DFT results

formula, symmetry, method, first-shell F bond distance (max.) [Å]
Y2PF3, Cmmm, r2SCAN meta-GGA, 2.192